LDA (VWN) run on ReSSe in R3m, rhombohedral finished: N(E) within ~0.2 eV of E_F = 0.676 states/eV per atom, mean carrier speed at the Fermi energy = 3.606 10⁵ m/s
DFT (PBEsol) run on Al3PAs2 in P3m1, at 2 GPa finished: mean atomic volume = 21.5 Å3/atom
DFT (PBE) run on Ta₃VS₁₀ in P4mm, tetragonal, constrained to the Ta₃NbS₁₀ lattice finished: net magnetization = 0.08 Bohr magnetons per atom
DFT (PBEsol) run on niobia in Pbam, orthorhombic, at 10 GPa finished: hole effective mass m_h* harmonically averaged over directions = 1.658 m0